The calcium-gallium pair (Ca_Ga–Ga_i) in β-gallium(III) oxide (C2/m) (most stable configuration of each charge state) was studied in DD-r2SCAN (remark: not checked against measurements), where its V_rel (q = 0) equals 31.2 Å3, its rate of change of formation energy with (001) in-plane biaxial tensile strain at charge 0 equals -556 meV/% and its dE_f/dε (uniaxial stress ∥ [100], tensile ε > 0, q = 0) equals -167 meV/%.
The niobium-silicon pair (NbZr–SiZr) in m-zirconium dioxide (most stable configuration of each charge state) was studied in DFT-r2SCAN (remark: not checked against measurements), where its trace of the relaxation volume tensor for q = -1, E_F at the VBM equals 3.8 Å3 and its charge-state -1 relaxation volume, Fermi level pinned to the conduction band edge equals 3.7 Å3.